transition-state theory on r2SCAN+rVV10 run on a-SiO₂ (1 OH per 6 Si, Si₃₆O₇₅H₆ supercell), reaction Si-O + H2S → Si-SH + H-O of one molecule with one Si-O bond, at a typical Si–O–Si linkage of 172°, breaking bond 1.59 Å, target Si bonded to 4 O, leaving O to 2 Si (remark: not checked against measurements; the glass is a bond-switching model; may be several orders of magnitude too high; the attacked bond doesn't fully break; no tunnelling or back reaction) finished: log10 of the rate constant in s⁻¹ (once the molecule is beside the bond, 25 °C) = -21.3, log10 of the rate per bond in s⁻¹ (in equilibrium with the gas at 1 bar, 25 °C) = -34.8
BEEF-vdW + harmonic transition-state theory on rescaled rev-vdW-DF2 geometries and vibrations run on migration of the F atom deeper into NiAl at its Al-terminated (100) surface, adsorbed fluorine at 10.6 atoms per nm² (7 per cell), only the most loosely bound atom leaving the adlayer, from its most favorable surface site to its most favorable site at most 2.15 Å below the surface (remark: not checked against measurements; metastable, as a structure with a displaced host atom lies lower; a lower minimum on the outer side makes the barrier from there higher; rough, as the saddle is mainly a motion of other atoms; the saddle leads to a state with a displaced host atom) finished: log10 of the rate constant in s⁻¹ (200 °C) = -8.7, log10 of the rate constant in s⁻¹ (300 °C) = -5.1, log10 of the rate constant in s⁻¹ (400 °C) = -2.6
RPBE + harmonic transition-state theory on rescaled rev-vdW-DF2 geometries and vibrations run on inward C diffusion at the FM Co(0001) surface, 2.1 C nm⁻², initial state: lowest-energy site ≤ 2.15 Å deep, final state: lowest-energy site 2.15–4.3 Å deep (remark: the same calculation in rev-vdW-DF2 missed its lab check; a lower route may have been missed) finished: log10 of the rate constant in s⁻¹ (200 °C) = -5.0, log10 of the rate constant in s⁻¹ (300 °C) = -1.9, log10 of the rate constant in s⁻¹ (400 °C) = 0.4
rev-vdW-DF2 + harmonic transition-state theory run on inward diffusion of F at the Ru/Si-terminated CsCl-type RuSi(110) surface, 1.4 F atoms/nm², from its most stable site up to 2.15 Å deep to that 2.15 to 4.3 Å deep (remark: not checked against measurements; the shallow and deep sites lie at nearly one depth; a host atom moved far off its site; metastable, as a structure with a displaced host atom lies lower; rough, as the saddle is mainly a motion of other atoms) finished: log10 of the rate constant in s⁻¹ (200 °C) = 12.4, log10 of the rate constant in s⁻¹ (300 °C) = 12.5, log10 of the rate constant in s⁻¹ (400 °C) = 12.6
BEEF-vdW + harmonic transition-state theory on rescaled rev-vdW-DF2 geometries and vibrations run on outward diffusion of F at the Pd(111) surface, 1.7 F atoms/nm², from its most stable site 2.15 to 4.3 Å deep to that on the surface (remark: not checked against measurements; a host atom moved far off its site; the saddle leads to a state with a displaced host atom) finished: log10 of the rate constant in s⁻¹ (200 °C) = 6.8, log10 of the rate constant in s⁻¹ (300 °C) = 7.7, log10 of the rate constant in s⁻¹ (400 °C) = 8.4
transition-state theory on r2SCAN+rVV10 run on non-crystalline GeSe₂, reaction Ge-Se + HCl → Ge-Cl + H-Se of one molecule with one Ge-Se bond, at one Ge–Se–Ge linkage of 79°, 2.4 Å breaking bond selected for a low-energy final state, target Ge bonded to 4 Se, leaving Se to 2 Ge (remark: not checked against measurements; a learned potential made the glass; may be several orders of magnitude too high; the highest of 3 saddles; no tunnelling or back reaction) finished: log10 of the rate constant in s⁻¹ (once the molecule is beside the bond, 25 °C) = -2.0, log10 of the rate per bond in s⁻¹ (in equilibrium with the gas at 1 bar, 25 °C) = -2.1
RPBE + harmonic transition-state theory on rescaled rev-vdW-DF2 geometries and vibrations run on inward migration of H at Al-terminated γ-TiAl(110), indices of the four-atom cell, the most weakly bound atom of an adsorbed layer of 10.2 H atoms/nm² (7 per cell), with the others left on the surface, from its most stable site up to 2.15 Å deep to that 2.15 to 5 Å deep, no tunneling (remark: not checked against measurements) finished: log10 of the rate constant in s⁻¹ (200 °C) = 7.7, log10 of the rate constant in s⁻¹ (300 °C) = 8.5, log10 of the rate constant in s⁻¹ (400 °C) = 9.2
RPBE + harmonic transition-state theory on rescaled rev-vdW-DF2 geometries and vibrations run on inward diffusion of F at the Si-terminated ZrSi2(021) surface, axes c < a < b, 1.6 F atoms/nm², from its most stable site on the surface to that up to 2.58 Å deep (remark: not checked against measurements) finished: log10 of the rate constant in s⁻¹ (200 °C) = -18.2, log10 of the rate constant in s⁻¹ (300 °C) = -12.8, log10 of the rate constant in s⁻¹ (400 °C) = -9.1
RPBE + harmonic transition-state theory on rescaled rev-vdW-DF2 geometries and vibrations run on diffusion of subsurface H toward the Ti(0001) surface, neglecting tunneling effects, 1.9 hydrogen atoms per square nanometer, reaching the best surface site from the best buried site no deeper than 2.15 Å (remark: the same calculation in rev-vdW-DF2 missed its lab check; magnetic, but relaxed without spin) finished: log10 of the rate constant in s⁻¹ (200 °C) = 9.2, log10 of the rate constant in s⁻¹ (300 °C) = 9.9, log10 of the rate constant in s⁻¹ (400 °C) = 10.4
transition-state theory on r2SCAN+rVV10 run on non-crystalline SnO₂, reaction Sn-O + HBr → Sn-Br + H-O of one molecule with one Sn-O bond, one representative bond, d(Sn–O) = 2.05 Å, forming ∠Sn–O–Sn = 102° and 130°, attacked Sn bound to 6 O, leaving O to 3 Sn (remark: not checked against measurements; a learned potential made the glass; other bonds change too; may be several orders of magnitude too high; the search is unsure in glasses with a metal; no tunnelling or back reaction) finished: log10 of the rate constant in s⁻¹ (once the molecule is beside the bond, 25 °C) = 12.0
BEEF-vdW + harmonic transition-state theory on rescaled rev-vdW-DF2 geometries and vibrations run on diffusion of subsurface N toward the W(100) surface, 1.2 N atoms/nm², from the most stable subsurface site within 2.15 Å of the surface to the most stable surface site (remark: the same calculation in rev-vdW-DF2 missed its lab check) finished: log10 of the rate constant in s⁻¹ (200 °C) = -7.9, log10 of the rate constant in s⁻¹ (300 °C) = -4.3, log10 of the rate constant in s⁻¹ (400 °C) = -1.7
rev-vdW-DF2 + harmonic transition-state theory run on O migration toward the Co/Si-terminated (100) face of CoSi from just beneath it, least strongly bound atom of the O adlayer (10.3 nm⁻², 8 per cell), from its lowest-energy site within 2.15 Å below the surface to its lowest-energy adsorption site, other adatoms remaining on the surface (remark: not checked against measurements; the highest saddle may be that of a move along the surface; the saddle leads to a state with another adatom moved) finished: log10 of the rate constant in s⁻¹ (200 °C) = 10.8, log10 of the rate constant in s⁻¹ (300 °C) = 11.2, log10 of the rate constant in s⁻¹ (400 °C) = 11.5